Calculated properties

NaBe₂AlO₄ (R3̄m, No. 166), neutral O vacancy defect by r2SCAN -> change of the net moment by a vacancy 0.00 μB
(103) Mg₁₁Zn₄CrS₁₆ surface (I4/mmm, No. 139) by r2SCAN -> surface energy 0.6 J/m2
Ag₃₂Pt(SO₄)₈Te₇ (R3, No. 146) by r2SCANh -> net moment 0.0 μB/atom
(110) Ca₁₂Hf₅GeO₂₄ surface (P2/m, No. 10) by r2SCAN -> surface energy 1.2 J/m2
TiTaC₂ (I4₁/amd, No. 141) by r2SCAN -> density 9.86 g/cm³, energy above competing phases -4 meV/atom, cohesive energy 7.85 eV/atom, states at Fermi level 0.27 per eV per atom
ZnGeN₂ (Pca2₁, No. 29) by r2SCAN -> energy of formation -0.3 eV/atom
(114) α-HgI₂ surface (P4₂/nmc, No. 137) by r2SCAN+rVV10 -> surface energy 0.2 J/m2
V₃₂N₃ (P2/m, No. 10) by r2SCAN -> volume 13 Å³/atom
CoInGa₂(BO₃)₄ (R3̄, No. 148) by r2SCAN -> volume 9 Å³/atom
Sr₇BeMn₁₆F₄₈ (Cm, No. 8) by HSE06 -> energy of formation -3.2 eV/atom
(101) SrCa₂AlO₄F surface (I4/mcm, No. 140) by r2SCAN (remark: may be polar) -> surface energy 1.8 J/m2
MgPtSi (P-62m), (20-21) surface by r2SCAN -> work function 4.2 eV
TiSi₁₁N₁₆ (Pm, No. 6) by HSE06 -> net moment 0.0 μB/atom
Sc12Co2RuSnSi2 (Immm) by r2SCAN (remark: the magnetic order is undecided) -> largest atomic moment 0.66 μB, magnetisation 0.00 T, size of the spin polarisation at Fermi level 0.00 %, lead of parallel spins over the best other order -1 meV per magnetic atom
ordered In₁.₅Al₀.₅S₃ (R3, No. 146) by r2SCAN -> binding energy of a hydrogen-like acceptor 43.89 meV, orbital radius of a hydrogen-like acceptor 8.9 Å, binding energy of a hydrogen-like donor 6.02 meV, orbital radius of a hydrogen-like donor 66.3 Å, static permittivity that screens a point charge 18.1
La2NiOsO6 (P21/c), neutral O vacancy, O-rich by r2SCAN -> defect formation energy 4.6 eV
Sr3Ca2As3 (P63/mcm), (10-10) surface by r2SCAN -> surface energy 0.7 J/m2
BaInGe₄N₇ (P6₃mc, No. 186) by r2SCAN -> density 6.30 g/cm³, energy above competing phases -30 meV/atom, cohesive energy 4.47 eV/atom
WMo₂B₂ (Pmmn, No. 59) by RPBE (remark: −1.65 eV on another face) -> adsorption energy of N by RPBE -0.78 eV
GdZr7O15F (P1) by r2SCAN -> bulk modulus 177 GPa
Y₂MgBe₂Si₂O₁₀ (P2₁, No. 4) by HSE06 -> calculated band gap 6.1 eV
Y4As2S3 (P2/m) by r2SCAN+D4 -> energy of formation -2.1 eV/atom
Pd₃₃Se₄ (Amm2, No. 38) by r2SCAN+rVV10 -> mean surface energy of the equilibrium shape 0.94 J/m², share of the equilibrium shape on its main form of face 64 %, flatness of the equilibrium shape 3.35, elongation of the equilibrium shape 1.04, formation energy of a 5 nm particle 0.095 eV per atom
RbCuSiS₃ (C2/c, No. 15) by r2SCAN+rVV10 -> net moment 0.0 μB/atom
(001) V₄Ni₁₂Cu₃Ga surface (P2₁/m, No. 11) by r2SCAN -> work function 4.9 eV
K₂Sc₉Te₁₂ (P3̄1m, No. 162) by r2SCAN+rVV10 -> density 4.86 g/cm³, energy above competing phases 21 meV/atom, cohesive energy 4.46 eV/atom, states at Fermi level 0.25 per eV per atom
(112̄2) TiVMoN₃ surface (P6̄2c, No. 190) by r2SCAN -> surface energy 3.0 J/m2
(110) Ag₃Ge₂Si₃P₆ surface (I4̄3m, No. 217) by r2SCAN (remark: may be polar) -> surface energy 1.0 J/m2
RbNaAl2Si2 (Pmma) by r2SCAN -> energy of formation -0.1 eV/atom
Y4MgI (P-6m2) by r2SCAN -> shear modulus 20 GPa, Young's modulus 51 GPa
KInGe4Se10 (I-4) by r2SCAN+rVV10 -> net moment 0.0 μB/atom
Na3CdSbO5 (P-1), (12-2) surface by r2SCAN -> surface energy 0.7 J/m2